Calculated properties

Within DFT (PBEsol), Bi3SbSe3Te3 in #8 (under biaxial strain of +3% in the (001) plane) (remark: doubtful: the gap is so narrow that the bands may be crossed or inverted) is found to have a calculated band gap of 0.09 eV.

Within DFT (LDA), ordered Sn0.4375Ge0.1875Si0.375 in #6 (biaxially strained by +3% in the (010) plane, cell otherwise fixed) is found to have a calculated band gap of 0.00 eV.

Within DFT (LDA), a sheet of SnMoS2Se2 is found to have a calculated band gap of 0.00 eV.

PZT 50/50 in #123 (at a pressure of 7.5 GPa) was studied in TPSS, where its calculated band gap equals 2.27 eV.